DFT results

Pa$_2$MnS$_5$ (Pbam) by hybrid DFT (HSE06) => theoretical electronic band gap 0.48 eV
RhBr$_3$ (C2/m) by hybrid DFT (HSE06) => theoretical electronic band gap 2.51 eV